{"formula": "MnIr", "sg": "P4/mmm, tetragonal", "case": "+1.5% uniaxial strain parallel to [110]", "xc": "DFT-LDA", "mean transverse strain [%]": -0.458}
{"formula": "In2Sc2YN5", "sg": "R-3m, rhombohedral", "xc": "GGA-PBE", "volume [Å³ per atom]": 12.8}